Computed values

Rb$_2$PdBiAs [Amm2, #38] by DFT (PBE) -> CBM effective mass 0.20 m_0
MoB2 [P63/mmc] by PET-OMAD-S (machine-learned potential) -> polycrystalline shear modulus in the Voigt-Reuss-Hill approximation 200.4 GPa, Young's modulus (Voigt–Reuss–Hill average) 482.6 GPa, elastic tensor component C$_{11}$ 480.4 GPa, elastic tensor component C$_{12}$ 161.8 GPa, elastic tensor component C$_{13}$ 104.5 GPa, elastic tensor component C$_{33}$ 777.4 GPa; vs lab value: MoB2 (phase not stated): Young's modulus = 569 GPa
NbW$_3$Se$_8$ [P$\bar{6}$m2, #187], neutral W vacancy ($\mathrm{V_{W}}$) (site 2 of 2), 36-atom cell, from the pure elements by DFT (r2SCAN) (remark: doubtful: it includes the strain energy of another functional's geometry) -> formation enthalpy 5.03 eV
In2CO [P3m1], (11-20) surface, 7.4 Å film by DFT (PBE) -> specific surface energy 0.86 J m-2